Within r²SCAN, N2Pb3Sr7(110) surface (Cmmm) is found to have a WF of 2.44 eV.
Within r²SCAN, Bi3CuTi5(21-30) surface (P63/mcm) is found to have a WF of 4.05 eV.